O at an interstitial site in a-InGaZnO4, Fermi energy at the conduction band edge, ½O2 reference, site relaxing to an O–O peroxide dimer in the 0 charge state, with Ga at 1.88 Å and Zn at 2.07 Å on one end, two Zn at 2.00 and 2.22 Å on the other; HISS (remark: a learned potential made the glass; not checked against measurements, and a related check on crystals missed; one site in one model); defect formation energy E^f[X^q] for q = 0: 1.17 eV
gaseous GeCl3(OCH2CF3), name: trichloro(2,2,2-trifluoroethoxy)germane; ωB97M-V//ωB97X-D3(BJ); chlorine 3p content of the orbital containing the added electron in the relaxed negative ion: 48 %; germanium 4s content of the orbital containing the added electron in the relaxed negative ion: 30 %; germanium 4p content of the orbital containing the added electron in the relaxed negative ion: 14 %; RMS radius of the excess-electron orbital in the relaxed anion: 2.2 angstrom
hydroxylated monoclinic ZrO2(-111) facet bearing 4.5 bridging OH groups per square nanometer, tetrakis(dimethylamido)hafnium adsorbed on a full inhibitor layer of trimethoxy(propyl)silane (bound by Si(nPr)(OMe)3 + H* → SiC5H13O2* + CH4O; 2.3 per nm²), surface cell area 1.33 nm²; transition-state theory on HSE06-D3(BJ)//r2SCAN+rVV10 (remark: not checked against measurements; with estimated vibrations); log10 of the rate coefficient for molecular desorption in s⁻¹ at 150 °C: 11.4; log10 of the rate coefficient for molecular desorption in s⁻¹ at 250 °C: 12.9
the reaction Ru(acac)2(CO)2(g) + 2 BH3(g) → Ru(s) + 2 BH2OC(CH3)(CHC(CH3)(O))(g) + 1/2 C2H4(g) + CO2(g), acac: acetylacetonate; RPBE//rev-vdW-DF2 (remark: this method missed its lab check, putting depositions too far uphill); ΔE_elec of reaction: -3.94 eV; ΔG_rxn (200 °C, each gas at 1 bar): -4.00 eV; ΔG_rxn (300 °C, each gas at 1 bar): -4.05 eV; ΔG_rxn (400 °C, each gas at 1 bar): -4.09 eV